tetragonal NiAg2Ba2O2Se2 (I4/mmm, #139) by r2SCAN meta-GGA → Ag 4d PDOS per atom integrated over occupied states 9.9, VBM-referenced center of mass of the occupied Ag 4d partial DOS -3.80 eV, Ba 5p PDOS per atom integrated over occupied states 5.9, VBM-referenced center of mass of the occupied Ba 5p partial DOS -11.64 eV, Ni 3d PDOS per atom integrated over occupied states 8.3, VBM-referenced center of mass of the occupied Ni 3d partial DOS -2.47 eV
rhombohedral Y8Ge3PTe4 (R-3m, #166) by r2SCAN+rVV10 → Y 4d PDOS per atom integrated over occupied states 2.0, Ge 4s PDOS per atom integrated over occupied states 1.4, centroid of the occupied Ge 4s PDOS (EF = 0) -8.19 eV, Ge 4p PDOS per atom integrated over occupied states 3.3, centroid of the occupied Ge 4p PDOS (EF = 0) -1.72 eV, P 3p PDOS per atom integrated over occupied states 4.0
tetragonal Au2LaGeSi (I4mm, #107) by r2SCAN meta-GGA → La 5d PDOS per atom integrated over occupied states 2.2, centroid of the occupied La 5d PDOS (EF = 0) -2.86 eV, La 4f PDOS per atom integrated over occupied states 0.2, centroid of the occupied La 4f PDOS (EF = 0) -2.04 eV, Au 5d PDOS per atom integrated over occupied states 9.6, centroid of the occupied Au 5d PDOS (EF = 0) -5.35 eV
orthorhombic gold indium silicide (Au4In3Si) (Pmm2, #25) by r2SCAN meta-GGA → Au 5d PDOS per atom integrated over occupied states 9.6, centroid of the occupied Au 5d PDOS (EF = 0) -5.10 eV, In 5s PDOS per atom integrated over occupied states 1.3, centroid of the occupied In 5s PDOS (EF = 0) -5.38 eV, In 5p PDOS per atom integrated over occupied states 2.0, centroid of the occupied In 5p PDOS (EF = 0) -4.09 eV
tetragonal AlGaIr2Mn2Ta2 (P-4m2, #115) by r2SCAN meta-GGA → Ga 4s PDOS per atom integrated over occupied states 1.1, VBM-referenced center of mass of the occupied Ga 4s partial DOS -8.20 eV, Ga 4p PDOS per atom integrated over occupied states 2.5, VBM-referenced center of mass of the occupied Ga 4p partial DOS -4.36 eV, Al 3p PDOS per atom integrated over occupied states 2.4, VBM-referenced center of mass of the occupied Al 3p partial DOS -4.24 eV
monoclinic PuCuTlSe2S (P21/m, #11) by r2SCAN+rVV10 → Pu 5f PDOS per atom integrated over occupied states 5.1, centroid of the occupied Pu 5f PDOS (EF = 0) -1.54 eV, Se 4p PDOS per atom integrated over occupied states 4.5, centroid of the occupied Se 4p PDOS (EF = 0) -2.80 eV, S 3p PDOS per atom integrated over occupied states 4.4, centroid of the occupied S 3p PDOS (EF = 0) -2.92 eV
cubic Cr-Co-Ru-Al compound CrCoRuAl (F-43m, #216) by r2SCAN meta-GGA → Al 3p PDOS per atom integrated over occupied states 2.3, VBM-referenced center of mass of the occupied Al 3p partial DOS -3.56 eV
monoclinic Ni5Zn4Te3O18 (C2/c, #15) by r2SCAN+U → Te 5p PDOS per atom integrated over occupied states 1.2, VBM-referenced center of mass of the occupied Te 5p partial DOS -6.03 eV, O 2p PDOS per atom integrated over occupied states 5.2, VBM-referenced center of mass of the occupied O 2p partial DOS -3.27 eV
orthorhombic niobium technetium phosphide (NbTcP) (Pnma, #62) by r2SCAN meta-GGA → Nb 4d PDOS per atom integrated over occupied states 4.3, centroid of the occupied Nb 4d PDOS (EF = 0) -2.97 eV, Tc 4d PDOS per atom integrated over occupied states 6.2, centroid of the occupied Tc 4d PDOS (EF = 0) -2.77 eV, P 3p PDOS per atom integrated over occupied states 3.5, centroid of the occupied P 3p PDOS (EF = 0) -5.41 eV
Cs2Te2O5 (Pbca) by r2SCAN meta-GGA → Cs 5p PDOS per atom integrated over occupied states 6.0, VBM-referenced center of mass of the occupied Cs 5p partial DOS -6.78 eV, Te 5s PDOS per atom integrated over occupied states 1.3, VBM-referenced center of mass of the occupied Te 5s partial DOS -8.18 eV, Te 5p PDOS per atom integrated over occupied states 2.0, VBM-referenced center of mass of the occupied Te 5p partial DOS -4.01 eV
monoclinic cesium actinium oxide (Cs5AcO4) (C2/m, #12) by r2SCAN+rVV10 → Cs 5p PDOS per atom integrated over occupied states 5.9, VBM-referenced center of mass of the occupied Cs 5p partial DOS -8.68 eV, Ac 6d PDOS per atom integrated over occupied states 1.2, VBM-referenced center of mass of the occupied Ac 6d partial DOS -1.36 eV, Ac 5f PDOS per atom integrated over occupied states 0.5, VBM-referenced center of mass of the occupied Ac 5f partial DOS -1.38 eV
orthorhombic ordered Ba0.75Sr0.25 (Immm, #71) by r2SCAN meta-GGA → Ba 5p PDOS per atom integrated over occupied states 6.0, centroid of the occupied Ba 5p PDOS (EF = 0) -14.76 eV
orthorhombic Y-Ni-Sn compound Y3Ni4Sn4 (Immm, #71) by r2SCAN meta-GGA → Y 4d PDOS per atom integrated over occupied states 2.1, centroid of the occupied Y 4d PDOS (EF = 0) -2.27 eV, Ni 3d PDOS per atom integrated over occupied states 8.9, centroid of the occupied Ni 3d PDOS (EF = 0) -1.67 eV, Sn 5s PDOS per atom integrated over occupied states 1.4, centroid of the occupied Sn 5s PDOS (EF = 0) -7.97 eV
monoclinic potassium indium bromide (K3InBr6) (P21/c, #14) by r2SCAN+rVV10 → K 3p PDOS per atom integrated over occupied states 6.0, VBM-referenced center of mass of the occupied K 3p partial DOS -11.67 eV, In 5s PDOS per atom integrated over occupied states 0.9, VBM-referenced center of mass of the occupied In 5s partial DOS -5.22 eV, In 5p PDOS per atom integrated over occupied states 1.5, Br 4p PDOS per atom integrated over occupied states 5.6
orthorhombic LuScO3 (lutetium scandate) (Pnma, #62) by r2SCAN meta-GGA → Lu 5d PDOS per atom integrated over occupied states 1.2, VBM-referenced center of mass of the occupied Lu 5d partial DOS -2.33 eV, Lu 4f PDOS per atom integrated over occupied states 14, VBM-referenced center of mass of the occupied Lu 4f partial DOS -1.75 eV, Sc 3d PDOS per atom integrated over occupied states 1.2, VBM-referenced center of mass of the occupied Sc 3d partial DOS -2.36 eV
trigonal thallium bismuth vanadium chloride (TlBiVCl6) (P-31c, #163) by r2SCAN+U+rVV10 → V 3d PDOS per atom integrated over occupied states 3.6, VBM-referenced center of mass of the occupied V 3d partial DOS -0.90 eV, Cl 3p PDOS per atom integrated over occupied states 5.5, VBM-referenced center of mass of the occupied Cl 3p partial DOS -3.58 eV
rhombohedral CaVC2O6 (R-3, #148) by r2SCAN+U → V 3d PDOS per atom integrated over occupied states 3.5, VBM-referenced center of mass of the occupied V 3d partial DOS -0.79 eV, C 2p PDOS per atom integrated over occupied states 1.4, VBM-referenced center of mass of the occupied C 2p partial DOS -8.76 eV, O 2p PDOS per atom integrated over occupied states 4.8, VBM-referenced center of mass of the occupied O 2p partial DOS -5.95 eV
Zr2TiNbN (P4/mmm) by r2SCAN meta-GGA → Zr 4d PDOS per atom integrated over occupied states 2.9, centroid of the occupied Zr 4d PDOS (EF = 0) -1.82 eV, Ti 3d PDOS per atom integrated over occupied states 2.6, centroid of the occupied Ti 3d PDOS (EF = 0) -1.92 eV, Nb 4d PDOS per atom integrated over occupied states 4.3, centroid of the occupied Nb 4d PDOS (EF = 0) -1.25 eV
triclinic C12H14N2S6 (P-1, #2) by r2SCAN+rVV10 → S 3p PDOS per atom integrated over occupied states 4.0, VBM-referenced center of mass of the occupied S 3p partial DOS -2.56 eV
half-Heusler BiPtSc by r2SCAN meta-GGA → Sc 3d PDOS per atom integrated over occupied states 1.8, centroid of the occupied Sc 3d PDOS (EF = 0) -2.57 eV, Pt 5d PDOS per atom integrated over occupied states 9.0, centroid of the occupied Pt 5d PDOS (EF = 0) -4.04 eV, Bi 6s PDOS per atom integrated over occupied states 1.7, centroid of the occupied Bi 6s PDOS (EF = 0) -11.90 eV
triclinic CdPF6Cl (P1, #1) by r2SCAN+rVV10 → Cd 4d PDOS per atom integrated over occupied states 10, VBM-referenced center of mass of the occupied Cd 4d partial DOS -6.39 eV, P 3p PDOS per atom integrated over occupied states 0.8, VBM-referenced center of mass of the occupied P 3p partial DOS -7.13 eV, Cl 3p PDOS per atom integrated over occupied states 5.6, VBM-referenced center of mass of the occupied Cl 3p partial DOS -0.60 eV
rhombohedral calcium mercury oxide (CaHgO2) (R-3m, #166) by r2SCAN meta-GGA → Hg 5d PDOS per atom integrated over occupied states 9.6, VBM-referenced center of mass of the occupied Hg 5d partial DOS -6.26 eV, O 2p PDOS per atom integrated over occupied states 5.2, VBM-referenced center of mass of the occupied O 2p partial DOS -1.59 eV
rhombohedral lanthanum platinum bromide (La7PtBr12) (R-3, #148) by r2SCAN+rVV10 → La 5d PDOS per atom integrated over occupied states 1.9, centroid of the occupied La 5d PDOS (EF = 0) -3.29 eV, La 4f PDOS per atom integrated over occupied states 0.2, centroid of the occupied La 4f PDOS (EF = 0) -3.19 eV, Pt 5d PDOS per atom integrated over occupied states 8.6, centroid of the occupied Pt 5d PDOS (EF = 0) -3.97 eV
monoclinic C4H16ClN8NpO6 (C2/c, #15) by r2SCAN+rVV10 → O 2p PDOS per atom integrated over occupied states 4.6, VBM-referenced center of mass of the occupied O 2p partial DOS -4.21 eV, N 2p PDOS per atom integrated over occupied states 4.2, VBM-referenced center of mass of the occupied N 2p partial DOS -6.65 eV, H 1s PDOS per atom integrated over occupied states 0.5, VBM-referenced center of mass of the occupied H 1s partial DOS -9.09 eV